Simulation summary

Q: What does PBEsol+DMFT give for Y₃MoO₆ (R3̄)?
A: The largest long-lived d-shell local moment in the paramagnetic state is 2.775 μB and the largest instantaneous d-shell magnetic moment is 2.940 μB.